DFT results

tetragonal strontium rhenium germanide SrReGe (space group P4/nmm)
functional: DFT-r2SCAN
lowest optical phonon at the zone centre (negative if imaginary): -91.35 cm⁻¹